Simulation summary

PBEsol gives a (001) film of ZrO2 (about 8 Å thick, with S for the outermost O) a nearest-neighbor distance averaged over all atoms of 2.139 Å, a thickness t measured between outermost atomic centres of 8.238 Å and a substituent–host NN distance in the slab of 2.428 Å.

r2SCAN predicts that ordered Cr3Sn0.5Si0.5 (Pm-3) (remark: doubtful) has a nearest-neighbor distance averaged over all atoms of 2.214 Å, an average distance from Si to its 12 nearest neighbors of 2.542 Å and an average distance from Sn to its 12 nearest neighbors of 2.644 Å.

r2SCAN predicts that the (100) surface of K3NiO2 (P42/mnm) (6.0 Å film) has a nearest-neighbor distance averaged over all atoms of 2.130 Å, an extent of the slab's atomic coordinates along the surface normal of 4.518 Å and a separation of the closest pair of atoms of 1.711 Å.

r2SCAN gives the (010) surface of TiNiCu2 (P21/m) (3.8 Å film) a nearest-neighbor distance averaged over all atoms of 2.294 Å, an extent of the slab's atomic coordinates along the surface normal of 2.159 Å and a separation of the closest pair of atoms of 2.186 Å.

r2SCAN gives the (110) facet of ordered Ga0.5Al0.5Sb (Pca21) (film 10.6 angstroms in thickness) a nearest-neighbor distance averaged over all atoms of 2.636 Å, an extent of the slab's atomic coordinates along the surface normal of 10.37 Å and a separation of the closest pair of atoms of 2.574 Å.

PBEsol gives the (100) facet of zircon-type TbVO4 (film 10.7 angstroms in thickness) a nearest-neighbor distance averaged over all atoms of 1.799 Å, an extent of the slab's atomic coordinates along the surface normal of 9.644 Å and a separation of the closest pair of atoms of 1.662 Å.

r2SCAN predicts that the (001) facet of AgCu (P21/m) (film 12.0 angstroms in thickness) has a nearest-neighbor distance averaged over all atoms of 2.560 Å, an extent of the slab's atomic coordinates along the surface normal of 10.69 Å and a separation of the closest pair of atoms of 2.455 Å.

HSE06 gives the (100) facet of ordered FrBr0.8I0.2 (Immm) (film 10.5 angstroms in thickness) a nearest-neighbor distance averaged over all atoms of 3.620 Å, an extent of the slab's atomic coordinates along the surface normal of 8.190 Å and a separation of the closest pair of atoms of 3.578 Å.

PBEsol predicts that the (11-20) facet of Na3SmBr6 (R-3) (film 7.4 angstroms in thickness) has a nearest-neighbor distance averaged over all atoms of 2.825 Å, an extent of the slab's atomic coordinates along the surface normal of 5.513 Å and a separation of the closest pair of atoms of 2.788 Å.

PBEsol predicts that the (11-20) surface of PtPdNi2 (R-3m) (6.7 Å film) has a nearest-neighbor distance averaged over all atoms of 2.489 Å, an extent of the slab's atomic coordinates along the surface normal of 5.324 Å and a separation of the closest pair of atoms of 2.400 Å.

r2SCAN predicts that the (0001) facet of Ti4Ir3 (P63/m) (film 11.0 angstroms in thickness) has a nearest-neighbor distance averaged over all atoms of 2.516 Å, an extent of the slab's atomic coordinates along the surface normal of 9.036 Å and a separation of the closest pair of atoms of 2.484 Å.

r2SCAN gives the (10-10) facet of Zr2N (P-3m1) (film 11.3 angstroms in thickness) a nearest-neighbor distance averaged over all atoms of 2.231 Å, an extent of the slab's atomic coordinates along the surface normal of 9.982 Å and a separation of the closest pair of atoms of 2.130 Å.